Computed values

r2SCAN+rVV10 gives polar orthorhombic (Pca21) ZrO2 with In on 3.12% of the cation sites and Ta on 3.12% of the cation sites (stress-free, one quasi-random Zr30InTaO64 cell) a Born effective charge Z* of In (average) of 3.73 e, a Born effective charge Z* of Zr (average) of 5.38 e, a Born effective charge Z* of Ta (average) of 6.31 e and a Born effective charge Z* of O (average) of -2.68 e.
PBE0-D3(BJ) on r2SCAN+rVV10 geometries gives the reaction Si-C + HF → Si-F + H-C of one molecule with one Si-C bond in a-SiC:H with 42 at.% H (modeled as Si40C44H60) (at one 1.92 Å bond picked as typical, with the attacked Si bonded to 4 C, and the leaving C to 2 H and 2 Si at angles of 103°, 109° and 120° to the bond) (remark: the glass is a bond-switching model) a computed E_LUMO − E_HOMO at Γ for the starting cell without the molecule of 4.47 eV, a computed HOMO–LUMO gap of the reactant-complex cell at Γ of 4.43 eV and a computed band gap Eg of the simulation cell (Γ point, product) of 4.26 eV.
ωB97M-V/C-PCM//B3LYP-D4 gives H2O + Si(OH)(OSiH3)3 → SiH3(OH) + Si(OH)2(OSiH3)2 (in water) (undissociated molecules at 1 mol/L in pure water, no explicit solvent) (remark: checked against only a few measurements) a G(products) − G(reactants) at 25 °C of 4.2 kJ mol⁻¹.
r2SCAN-D4/SMD//B3LYP-D4 predicts that the aqueous reaction Ge(OH)3-OH + H3PO4 (Ge-O bond cleavage) (3 further explicit waters, etchant at 1 mol/L, associative path) (remark: this method missed its lab check; the change with temperature is unreliable) has a log10(k_Eyring/s⁻¹) per bond at 80 °C with 1 mol/L etchant of 7.7 and a log10(k_Eyring/s⁻¹) per bond at 160 °C with 1 mol/L etchant of 6.6.
transition-state theory on ωB97M-V//r2SCAN+rVV10 predicts that pentakis(dimethylamido)tantalum adsorbed on a full inhibitor layer of (dimethylamino)trimethylsilane (bound by SiMe3(NMe2) + H* → SiC3H9* + C2H7N; 0.7 per nm²) on methyl-functionalized amorphous SiO2 (model of SiOCH) with 2.8 Si-CH3/nm² and 1.4 OH/nm² (1.45 nm² cell) (remark: not checked against measurements; one patch of a glass that a learned potential made; the slab may have a lower form; with estimated vibrations) has a log10[k_des,mol (s⁻¹)] at 150 °C of 9.9, a log10[k_des,mol (s⁻¹)] at 250 °C of 11.8 and a log10[k_des,mol (s⁻¹)] at 350 °C of 13.0.
scalar-relativistic r2SCAN predicts that the fluorine–tellurium neutral-atom pair in isolation (lowest electronic state found, the interaction energy over the bare nuclei's repulsion) (remark: not checked against measurements) has an interatomic screening function at 1.8 Å separation of -0.000928.
DD-RSH-CAM gives In-site Zn (ZnIn) in AlAs4In3 in P-43m (an ordered alloy) a shortest Zn–As bond length, q = -1 of 2.49 angstrom and a Zn off-site displacement, q = -1 of 0.01 angstrom.
transition-state theory on r2SCAN+rVV10 gives a single Rh adatom on clean α-Al2O3(0001) (remark: this method missed its lab check on barriers) a single-path hopping rate in the most favourable direction at 25 °C of 60000 s⁻¹, a single-path hopping rate in the most favourable direction at 100 °C of 2e+06 s⁻¹, a single-path hopping rate in the most favourable direction at 250 °C of 1.1e+08 s⁻¹ and a single-path hopping rate in the most favourable direction at 400 °C of 1e+09 s⁻¹.
r2SCAN+rVV10 gives PhSH adsorbed on TiN(111), with a full layer of O in the places of the next N, and H on one O in three (coverage 1.08 per nm², intact) (remark: an idealized termination) an adsorbate net charge from Bader analysis of 0.07 e and an adsorbate-induced work-function shift, Δφ of 0.06 eV.
RPBE//rev-vdW-DF2 gives *CH3NH2 → *CH3NH + *H over W(110) an ETS − EIS, with the adsorbed reactant as initial state of 1.00 eV and an ETS − E(gas-phase reactant) of 0.23 eV.
HSE06 on r2SCAN+rVV10 geometries predicts that a 5-layer stack of BN in Ab Ca Ac Cb Bc stacking (sites lettered from the bottom, anions in capitals) (remark: not checked against measurements) has a mean electrostatic potential at the atomic positions in layer 2 referenced to that in layer 1 (bottom layer counted first) of -89.1 mV, a mean electrostatic potential at the atomic positions in layer 3 referenced to that in layer 2 (bottom layer counted first) of 0.6 mV, a mean electrostatic potential at the atomic positions in layer 4 referenced to that in layer 3 (bottom layer counted first) of 113.9 mV and a mean electrostatic potential at the atomic positions in layer 5 referenced to that in layer 4 (bottom layer counted first) of -18.5 mV.
PBEsol on r2SCAN geometries gives the I1 stacking fault on (0001) in AlN in P63mc (under 3% tensile strain along the plane's normal, counting the work against that constant stress) (remark: not checked against measurements) a planar fault energy of 64.2 mJ/m².
r2SCAN+rVV10 gives a full inhibitor layer of aniline (bound by aniline → C6H6N* + H*, opening a bond of the surface) on a-Si3N4 with 4.3 F/nm² and 4.3 NH/nm² (1.16 nm² cell, 3.4 molecules per nm²) (remark: one patch of a glass that a learned potential made; some protons have moved; the slab has a lower form; this layer may not form) a covered area fraction (van der Waals spheres) of 0.86, a maximum opening diameter of 1.9 angstrom and a mean top-atom height of the adsorbed molecules above the surface of 5.0 angstrom.
DFT-HSE06 gives Sb-site Ga (GaSb) in rhombohedral Sb2Te3 (remark: a further charge may be stable; this method missed its lab check) a most positive thermodynamically stable charge state of 0.00 e and a lowest stable defect charge state of -2 e.
r2SCAN+rVV10 gives tetragonal (P4mm) BaTiO3(001) sandwiched between short-circuited Pt(001) electrodes (21 cation planes thick, ending in TiO2, fcc Pt strained to fit the film, abrupt single-domain model, at the interface that the polarization points toward) (remark: not checked against measurements) an interfacial separation (outermost film cations to first electrode plane) of 2.01 angstrom, an electrode rumpling (first atomic layer) of 0.00 angstrom, a net charge of the nearer electrode half by Bader partitioning, normalised to interface area of -0.36 e/nm², an average Bader charge of the film's outermost O atoms of -1.15 e and a maximum protrusion of film oxygen beyond the film's outermost cations of -0.13 angstrom.
r2SCAN+rVV10//rev-vdW-DF2 gives atomic N adlayer on Co/Si-terminated CoSi(100) (1.17 nm² cell) (remark: not checked against measurements; the energy of spin polarization is rev-vdW-DF2's; the slab's lower magnetic state isn't used) an average formation energy per adsorbate at a coverage of 0.9 nm⁻², relative to gas-phase N2 of -0.22 eV and an average formation energy per adsorbate at a coverage of 3.4 nm⁻², relative to gas-phase N2 of -0.15 eV.
PBEsol on HSE06 geometries predicts that a vacancy–H defect pair (V_Ga–H_i) in zinc-blende AsGa (charge -1, spin 1/2, about Cs symmetry, nucleus: As with 4 Ga at 2.45 to 2.47 Å, 4.15 Å from the atom with the most spin, mean of 2 alike) (remark: probably depends on the cell's size; the isotropic part lacks core polarization; in a test radical the isotropic part was over 25% off the all-electron value) has a ⁷⁵As isotropic hyperfine coupling constant a_iso of 5.96 MHz and a ⁷⁵As anisotropic hyperfine constant b (A∥ = a + 2b) of 8.43 MHz.
HSE06 on r2SCAN geometries (VASP) predicts that O interstitial at the (111) intrinsic stacking fault in Si in Fd-3m (charge 0) (remark: not checked against measurements) has a segregation energy for the most stable site in the planar fault, with negative values meaning binding of -0.010 eV.
DFT-HSE06 predicts that Fe on Ga's site in InGaZnO4 in P2/m (Ga and Zn ordered in rows, charge +1, spin 2, about Cs symmetry, nucleus: O with 1 Fe at 1.81 Å and 3 In at 2.33 to 2.34 Å, 1.81 Å from the atom with the most spin) has a ¹⁷O HFC principal value Aii (lowest in magnitude) of 7.40 MHz, an oxygen-17 hyperfine interaction tensor eigenvalue with the middle absolute value of -10.9 MHz, a ¹⁷O HFC principal value Aii (greatest in magnitude) of -11.2 MHz and a core contribution to the ¹⁷O Fermi contact term of -0.42 MHz.
PBEsol on r2SCAN+rVV10 geometries predicts that a perovskite superlattice with SrTiO3 and LaAlO3 layered parallel to the (001) plane (1 and 1 cation planes in turn, stress-free, space group P4bm, pseudocubic axes a ≤ b) (remark: not checked against measurements) has a mean Z*aa(O) of -2.78 e, a mean O BEC along b of -2.78 e and a Born effective charge along c averaged over all O ions of -2.69 e.
CCSD(T)//ωB97X-D3(BJ) gives dissociative electron attachment to gas-phase PCl2(NCO) yielding PCl(NCO)⁻ + Cl (remark: not checked against measurements) a thermochemical onset at 0 K of 1.53 eV.
DFT-r2SCAN predicts that Mn at the Σ3 symmetric tilt boundary with (112) boundary plane and [1-10] tilt axis in fcc Rh (one solute atom per 0.71 nm²) (remark: not checked against measurements) has a segregation energy to the free surface, referenced to a substitutional solute in bulk Rh, most favourable site on either fracture surface (negative favours segregation) of -0.39 eV.
LAK on r2SCAN geometries gives an O atom (bonded to 1 Ga and 3 Zn; 3.95 Å from the defect) at interstitial H (charge -1; as a hydroxyl; nearest metals Ga at 2.3 Å, Zn at 2.4 Å, Zn at 2.5 Å, Zn at 2.5 Å and In at 3.1 Å) in amorphous In-Ga-Zn-O (In:Ga:Zn = 1:1:2) (remark: such values missed their lab check; a learned potential made the glass; it may ionize in a larger cell; metals trap two of the electrons, and in HSE06 such forms are almost never as stable as charge +1) a ¹⁷O quadrupolar coupling constant C_Q of 1.29 MHz.
optB88-vdW//r2SCAN+rVV10 gives (tert-butyl)phosphine adsorbed on a-Si2N2O (NH2: 1.7 nm⁻², OH: 3.4 nm⁻², NH: 3.4 nm⁻²) (1.18 nm² cell) (remark: not checked against measurements; one patch of a glass that a learned potential made; the slab has a lower form) an adsorption energy for molecular (undissociated) adsorption, negative if favorable of -0.65 eV.